At the ωB97X-D3(BJ) level, the gas-phase reaction AlF2I + HI → AlFI2 + HF shows a bond length r(Al–F) (reactant 1, reacting bond) of 1.64 angstrom, a Mayer bond index for the Al-F bond that reacts in the first reactant of 1.14, a Hirshfeld charge of Al in the first reactant of 0.67 e, a second reactant's reacting H–I bond length of 1.61 angstrom and a Mayer bond order (MBO) of the reactive H–I bond in the second reactant of 0.99.
At the transition-state theory on RPBE with PBEsol's prefactor level, a Ni adatom on Rh(111) (remark: the same calculation in r2SCAN+rVV10 missed its lab check on barriers) shows a hop frequency per pathway in the easiest direction at 25 °C of 1.1e+10 s⁻¹, a hop frequency per pathway in the easiest direction at 100 °C of 3.1e+10 s⁻¹ and a hop frequency per pathway in the easiest direction at 250 °C of 1.1e+11 s⁻¹.
According to RPBE, sigma-5 (210)[001] symmetric tilt grain boundary in fcc Ir with Nb impurity (A = 0.83 nm² per solute) (remark: only its sign in r2SCAN was checked against measurements; the fracture surfaces are metastable) has a change in Griffith work of interfacial separation per solute atom (Rice-Wang, negative if embrittling), solute kept at the site where cleavage finds it of 0.35 eV.
According to r²SCAN, 3C-SiC (F-43m) with Be on 1.56% of the Si sites (7.6×10²⁰ cm⁻³) (periodic array of neutral dopants, at the undoped r2SCAN lattice, site symmetry 3m, no spin-orbit coupling) (remark: not checked against measurements; another form is close in energy, and other methods may prefer it) has a VBM shift upon doping, with host-core alignment of 0.082 eV, a spectral weight PKm(k) of the valence band edge state of 79 %, a Be character of the VBM of 2.6 %, a spin splitting at the top of the valence band (E_minority − E_majority) of -0.031 eV, a shift of the conduction band minimum on doping, referenced to the host atomic cores of 0.071 eV and a Bloch spectral weight of the CB edge of 99 %.
According to DD-PBE0, interstitial oxygen in amorphous indium gallium zinc oxide (In:Ga:Zn = 1:2:1) (at a site where it rests at charge 0 as a peroxide ion, with O bonded to Ga at 1.91 Å, Zn at 1.94 Å, and O bonded to Ga at 1.87 Å, Fermi level at the conduction band minimum, against ½O2) (remark: a learned potential made the glass; not checked against measurements, and a related check on crystals missed; one site in one model; includes a lasting rearrangement of the glass) has an E_form, charge state -2 of -2.38 eV.
At the r²SCAN level, a neutral Si vacancy defect (Vac_Si) in iridium monosilicide (Pnma) (rich limits from the elemental reference phases or the onset of spontaneous vacancy formation, neglecting secondary compound phases) (remark: not checked against measurements) shows a defect formation energy (Ir-rich) of 2.06 eV and a defect formation energy (Si-rich) of 3.52 eV.
At the HSE06 ΔSCF on r2SCAN geometries level, amorphous Ga-Zn-O with Ga:Zn = 2:1 (pristine) (remark: such values missed their lab check; a learned potential made the glass) shows a change in mean BE difference (O 1s minus Zn 2p) relative to crystalline ZnO, upper extreme of 8 quenched samples of 0.12 eV and a 1σ spread of the change in the mean binding energy difference (O 1s − Zn 2p) across 8 quenched samples of 0.08 eV.
At the DD-PBE0 on r2SCAN geometries level, chromium interstitial in hydrogenated SiCN glass, 39 at.% hydrogen (EF − E_VBM = Eg/2) (remark: not checked against measurements; the glass is a bond-switching model; no lower charge was tried) shows a stable charge state q of 0.00 e.
According to r2SCAN+rVV10, the reaction O-H* + AlMe3 → O-AlMe2* + CH4 (first ligand exchange) on Ge(100)-(2×1), with one OH and one H on each dimer, and every OH on the same side of the row (1.28 nm² cell) has a d(H–C) at the TS (bond formed) of 1.50 angstrom, a d(Al–O) at the TS (bond formed) of 1.85 angstrom, a TS bond length of the O–H bond that is cleaved of 1.17 angstrom, a TS bond length of the Al–C bond that is cleaved of 2.12 angstrom and a lower bound on the imaginary frequency of the transition state of 1152 cm^-1.
At the HSE level, a vacancy–C defect pair (Vac_O–C_Si) in alpha-quartz silicon dioxide (P3_221) (μ_tot(q = +2) = 0 μB, μ_tot(q = +1) = 1 μB, q = +1 in a metastable atomic configuration) (remark: one charge is never the lowest (negative U); an unsure charge correction; such values missed their lab check) shows an emission bandwidth at 0 K for electron capture by a center of charge +2 of 0.53 eV and a 0 K emission peak width (FWHM) for capture of a VBM hole by the +1 charge state of 0.94 eV.
At the HSE06 (relaxed in HSE06) level, interstitial O in amorphous In-Ga-O with an In/Ga atomic ratio of 1/5 (where at net charge 0 the defect is a peroxide dumbbell, its two O ends bound to Ga at 2.00/2.09 Å and 1.87/1.99 Å respectively) (remark: a learned potential made the glass; not checked against measurements, and a related check on crystals missed; one site in one model; includes a lasting rearrangement of the glass) shows a U_eff of -1.12 eV.
According to PBEsol on r2SCAN geometries, an extra Zn atom in amorphous Ta36Si14N50 (relaxed from the largest voids, mean over sites) (remark: the same calculation in r2SCAN missed its lab check; a learned potential made the glass; other atoms move most in some hops; the glass settled further at some sites; a lower path may be missing; an estimate, as the glass settled further at some sites; single hops understate the barrier to diffusion) has an E_sol(TS) of the lowest-barrier hop, ref. bulk Zn of 1.99 eV.
At the LAK on r2SCAN geometries level, an O atom (of a hydroxyl; neighbours Ga at 1.87 Å (which has 4 O), Ga at 1.88 Å (4 O); H at 1.014 Å; 1.01 Å from the defect) at interstitial H (charge +1; as a hydroxyl; nearest metals Ga at 2.3 Å, Ga at 2.4 Å, Ga at 2.7 Å, Ga at 2.8 Å and In at 2.9 Å) in amorphous In-Ga oxide (In:Ga = 1:1) (remark: such values missed their lab check; a learned potential made the glass) shows a ¹⁷O quadrupole coupling constant (C_Q) of 6.55 MHz and a quadrupolar asymmetry of 0.28.
At the ωB97M-V/SMD//B3LYP-D4 level, the aqueous cleavage of the Si-N bond of SiF3-N(CH3)SiH3 (a cluster model of SiCN) by HF with H3O⁺ (3 further explicit waters, etchant at 1 mol/L, its parts already together, associative path) (remark: this method missed its lab check; no saddle was found, so a constrained structure stands in for it) shows a free energy of the third transition state (Si-N bond breaking) with respect to the isolated reactants at 25 °C of 4.7 kJ mol⁻¹.
At the DD-PBE0 on HSE06 geometries level, a vacancy–Ga defect pair (Vac_O–Ga_Hf) in ordered Hf0.5Zr0.5O2 (Pc) (polar orthorhombic phase, Hf and Zr in alternate (001) planes, charge -2, spin 1/2, on the O site with 2 Hf and 1 Zr at a mean 2.11 Å, about C1 symmetry, nucleus: O with 2 Hf at 2.11 to 2.25 Å and 2 Zr at 2.16 to 2.20 Å, 2.2 Å from the atom with the most spin) shows a ¹⁷O isotropic hyperfine coupling constant of -7.76 MHz, an electron–nuclear dipolar coupling constant T for ¹⁷O (A∥ = A_iso + 2T) of -5.30 MHz, a ¹⁷O quadrupolar coupling constant CQ of 1.13 MHz and a Voronoi spin population of the atom of 0.065 electrons.
At the optB88-vdW//rev-vdW-DF2 level, the reaction Al(CH3CH(CH2)CH3)3* → Al(CH3CH(CH2)CH3)2* + CH3CH(CH2)CH3* on Al/Sc-terminated Al3Sc(111) precovered with 2.0 acac per nm² (2.03 nm² cell, acac: acetylacetonate) (remark: the same calculation in rev-vdW-DF2 missed its lab check on clean surfaces' barriers; the layer rearranges into a higher form than its reference, and a lower one may exist; it binds differently on the clean surface) shows a change in transition-state energy from the clean surface, with both energies relative to the gas of 0.48 eV.
At the r²SCAN level, an In atom (bonded to 6 O; 3.74 Å from the defect) at an O vacancy (charge +2; the missing O was bonded to 4 In; nearest metals In at 2.1 Å, In at 2.3 Å, In at 2.6 Å, In at 2.7 Å and In at 3.3 Å) in amorphous In2O3 (remark: not checked against measurements; a learned potential made the glass; without the cell's charged background, about 0.2 eV higher per unit of positive charge; with the core hole its sign may differ) shows an initial-state In 1s binding energy relative to the average for indium in the defect-free film of 0.17 eV and an In 1s BE shift (initial state only, same atom, defective minus pristine) of 0.11 eV.
At the r²SCAN level, a Ga atom (bonded to 4 O; 3.53 Å from the defect) at an O vacancy holding one H (charge -1; as H on metal; the missing O was bonded to 3 In; nearest metals In at 1.7 Å, In at 1.8 Å, In at 2.2 Å, Zn at 3.1 Å and In at 3.2 Å) in amorphous InGaZnO4 (remark: such values missed their lab check; a learned potential made the glass; it may ionize in a larger cell; metals trap two of the electrons, and in HSE06 such forms are almost never as stable as charge +1) shows a C_Q(⁷¹Ga) of 14.2 MHz and a quadrupolar asymmetry of 0.07.
At the r2SCAN molecular dynamics level, the recoil ejection of HfF from the surface of hydroxylated monoclinic HfO2(001), with 7.6 bridging OH per nm², then modified (OH replaced by F: 0.9 per nm²) (Hf at z_top − 1.75 Å (z_top = highest atom), HfF kicked as one unit along the outward normal with its shared ligands, bonded to the surface via 5 Hf-O and 1 F-Hf, A = 1.06 nm², T = 0 K, 17.99 eV recoil, single trajectory, fragment = kicked atoms + ligands that went with them − any that came off) (remark: may be off, as the trajectory didn't conserve energy well) shows a fragment rise at 136.3 fs of 3.50 angstrom, a fragment rise at 174.91 fs of 4.00 angstrom, a fragment rise at 212.19 fs of 4.51 angstrom, a fragment rise at 255.49 fs of 5.00 angstrom, a fragment rise at 302.3 fs of 5.50 angstrom and a fragment rise at 355.9 fs of 6.01 angstrom.
At the HSEsol level, a Li–Li defect pair (Li_i–Li_Ga) in gallium(III) nitride (lowest-energy configuration for each charge state) (remark: not checked against measurements) shows a relaxation volume in charge state -1 with the Fermi level at the valence band maximum of 3.7 Å^3, a ΔV_rel (q = -1, EF = EC) of -2.2 Å^3, a change in formation energy per unit tensile biaxial strain in the (001) plane for charge state -1 with the Fermi level at the valence band maximum of -78 meV/%, a rate of change of the formation energy with uniaxial-stress tensile strain along [100], q = -1, Fermi energy at the valence band edge, lowest value over orientations of -35 meV/% and a formation energy change per unit tensile strain under [100] uniaxial stress, highest value over orientations, q = -1, EF at the valence band maximum of -8 meV/%.
At the rev-vdW-DF2 with HSE06 band edges level, a Ni atom occupying a Cd lattice site (Ni_Cd) in wurtzite cadmium selenide (chemical potentials referenced to the elemental phases) (remark: not checked against measurements) shows a defect formation energy with EF halfway between the VBM and CBM of 1.58 eV and a most stable charge state with the Fermi level at midgap of 0.00 e.
At the RPBE on rescaled r2SCAN geometries level, off-center C_Ni paired with off-center O_Ni in nickel monosilicide (Pnma) (MnP-type structure, 96-site supercell, pair separation 2.78 Å (ideal site separation 2.65 Å), no shared host neighbours, C coordinated by 4 Si and 1 Ni, O by 3 Si) (remark: not checked against measurements; may include binding to the vacancies beside the guests; the interaction reaches far, so further shells and periodic images may matter) shows an Eb (positive if bound) of 0.642 eV.
At the r2SCAN ΔSCF on HSE06 geometries level, an O atom (bonded to 3 Al at 1.76 to 1.84 Å; 3.4 Å from the defect's centre; 2.3 Å into the amorphous Al2O3 from the interface) at a Ga dangling bond (backed by two As and one O) with added F (charge 0; 0.1 Å into the In0.5Ga0.5As from the interface) in a stack of Al2O3 on cation-terminated In0.5Ga0.5As(001) (remark: atoms' shifts narrowly missed their lab check; one small model of the interface; the alloy is an ordered stand-in) shows an O 1s core-level shift (CLS) referenced to the same atom in the defect-free cell of -0.05 eV.
At the rev-vdW-DF2 on r2SCAN+rVV10 geometries level, the reaction B-N + HBr → B-Br + H-N of one molecule with one B-N bond in H-containing amorphous SiBCN (8 at.% H, simulated as Si28B24N54C8H10) (scission of a representative 1.44 Å B–N bond, attacked B attached to 2 N and 1 C, leaving-group N to 2 B and 1 Si at 98° and 129° relative to the scissile bond) (remark: barely checked against measurements; the glass is a bond-switching model; this glass's gap and easiest reactions may be those of defects; probably about 0.2 eV too low, to judge by coupled cluster on molecules; the attacked bond doesn't fully break) shows a relative TS energy ΔETS (w.r.t. the gas-phase reactant and guest-free glass) of 2.29 eV and a barrier to reaction from the molecule's energetically most favourable state beside the bond of 0.20 eV.